{"formula": "rhombohedral Sm7ScMo6O30", "sg": "R-3", "xc": "r²SCAN+U", "density [g/cm³]": 6.56, "energy above competing phases [meV/atom]": 24}
{"formula": "CaHf2O5", "sg": "P21/c", "xc": "r2SCAN", "density [g/cm³]": 8.96, "energy above competing phases [meV/atom]": 56, "cohesive energy [eV/atom]": 7.28}
{"formula": "trigonal Mn2HfO6", "sg": "P-31m", "xc": "r²SCAN+U", "density [g/cm³]": 6.91, "energy above competing phases [meV/atom]": -7}
{"formula": "Ge3TeSe2", "sg": "P-3m1", "xc": "r²SCAN+rVV10", "density [g/cm³]": 5.52, "energy above competing phases [meV/atom]": 20, "cohesive energy [eV/atom]": 3.51, "states at Fermi level [per eV per atom]": 0.08}
{"formula": "tetragonal Mo2Tc5Ge2", "sg": "I4/mmm", "xc": "r2SCAN", "density [g/cm³]": 10.59, "energy above competing phases [meV/atom]": 45, "cohesive energy [eV/atom]": 5.65, "states at Fermi level [per eV per atom]": 0.59}
{"formula": "rhombohedral LaScPd2Bi2", "sg": "R3m", "xc": "PBEsol", "density [g/cm³]": 9.24}
{"formula": "trigonal Zr5NbN6", "sg": "P-3m1", "case": "non-spin-polarized", "xc": "r2SCAN", "density [g/cm³]": 7.41, "cohesive energy [eV/atom]": 7.09, "states at Fermi level [per eV per atom]": 0.343}
{"formula": "monoclinic Cs2TlGaTe4", "sg": "C2/c", "xc": "r2SCAN", "density [g/cm³]": 5.05, "energy above competing phases [meV/atom]": 5, "cohesive energy [eV/atom]": 2.73}
{"formula": "Mg5HgS6", "sg": "C2/c", "xc": "r2SCAN", "density [g/cm³]": 3.90, "energy above competing phases [meV/atom]": 66, "cohesive energy [eV/atom]": 3.59}
{"formula": "tetragonal La4Sn2O", "sg": "I4/mmm", "xc": "r2SCAN", "density [g/cm³]": 6.39, "energy above competing phases [meV/atom]": 34, "cohesive energy [eV/atom]": 5.07, "states at Fermi level [per eV per atom]": 0.47}
{"formula": "orthorhombic Rb4Cu2HgO4", "sg": "Pbam", "xc": "r²SCAN+U", "density [g/cm³]": 4.75, "energy above competing phases [meV/atom]": 39}
{"formula": "cubic CuSc6S8", "sg": "Fm-3m", "xc": "r²SCAN+rVV10", "density [g/cm³]": 3.57, "energy above competing phases [meV/atom]": 120, "cohesive energy [eV/atom]": 5.56, "states at Fermi level [per eV per atom]": 0.19}
{"formula": "rhombohedral K2Mo3ReO12", "sg": "R-3m", "xc": "r2SCAN", "density [g/cm³]": 5.44, "energy above competing phases [meV/atom]": 41, "cohesive energy [eV/atom]": 5.42, "states at Fermi level [per eV per atom]": 0.13}
{"formula": "monoclinic TbBiV2W2O12", "sg": "P2_1", "xc": "r²SCAN+U", "density [g/cm³]": 7.95, "energy above competing phases [meV/atom]": 2}
{"formula": "rhombohedral arsenic(III) selenide (As2Se3)", "sg": "R-3", "xc": "r²SCAN+rVV10", "density [g/cm³]": 4.68, "cohesive energy [eV/atom]": 2.89, "experimental value": "As2Se3 (amorphous): density 4.62 g/cm³ (bulk glass); As2Se3 (phase not stated): cohesive energy 2.93 eV per atom (heats of formation)"}
{"formula": "grossite monocalcium dialuminate", "xc": "r2SCAN", "density [g/cm³]": 2.90, "energy above competing phases [meV/atom]": 2, "cohesive energy [eV/atom]": 6.34, "experimental value": "density 2.9 g/cm³ (monoclinic, theoretical density)"}
{"formula": "trigonal NaCa2C6S2", "sg": "P3m1", "xc": "r2SCAN", "density [g/cm³]": 2.34, "energy above competing phases [meV/atom]": 33, "cohesive energy [eV/atom]": 6.03, "states at Fermi level [per eV per atom]": 0.15}
{"formula": "tetragonal Ba3SrNiO5", "sg": "P4/nmm", "xc": "r²SCAN+U", "density [g/cm³]": 5.88, "energy above competing phases [meV/atom]": 24}
{"formula": "monoclinic NaCuSi6As6", "sg": "P2/m", "xc": "r2SCAN", "density [g/cm³]": 3.40, "energy above competing phases [meV/atom]": 62, "cohesive energy [eV/atom]": 3.72}
{"formula": "orthorhombic LuIn2S4", "sg": "Imma", "xc": "r²SCAN+rVV10", "density [g/cm³]": 5.23, "energy above competing phases [meV/atom]": 95, "cohesive energy [eV/atom]": 4.39, "states at Fermi level [per eV per atom]": 0.34}
{"formula": "cubic Sc4O3N", "sg": "Pm-3m", "xc": "r2SCAN", "density [g/cm³]": 4.53, "energy above competing phases [meV/atom]": 46, "states at Fermi level [per eV per atom]": 0.33}
{"formula": "orthorhombic BiCoRh2O5", "sg": "Cmcm", "xc": "r²SCAN+U", "density [g/cm³]": 8.89, "energy above competing phases [meV/atom]": 224, "states at Fermi level [per eV per atom]": 0.27}
{"formula": "rhombohedral CaAl9Bi2Sb7Te", "sg": "R3m", "xc": "r2SCAN", "density [g/cm³]": 4.60, "cohesive energy [eV/atom]": 3.30}
{"formula": "tetragonal BaHg2ZnTe4", "sg": "I-42m", "xc": "r²SCAN+rVV10", "density [g/cm³]": 7.14, "energy above competing phases [meV/atom]": 79, "cohesive energy [eV/atom]": 2.59, "states at Fermi level [per eV per atom]": 0.09}